Simulation summary

Q: What does DFT-PBEsol give for V12Sn2SiGe in Fm-3?
A: The volume is 13.9 Å^3/atom.

Q: What does v2-sregTM give for Hf2VS2Se4 in P-3m1 (+1.6% uniaxial strain along [0001])?
A: The magnetic moment per atom is 0.12 μB/atom.